Calculated properties

compound, space group, theory, remark, mixing energy relative to Mn₂FeAl and Mn₂VAl in the Fm3̄m structure [meV atom⁻¹]
tetragonal Mn₄VFeAl₂, P4/mmm, mBEEF, doubtful: it includes the strain energy of another functional's geometry, 34.30